DFT results

Within DFT-r2SCAN, a Hᵢ center in wurtzite InN is found to have a d_min(H–N), q = +1 of 1.03 angstrom.
A Hᵢ center in Al7 N8 Sc1 in Cm, No. 8 (alloy with ordered site occupancies) was studied in DFT-HSE06, where its d_min(H–N), q = +1 equals 1.04 angstrom and its d_min(H–Al), q = -1 equals 1.77 angstrom.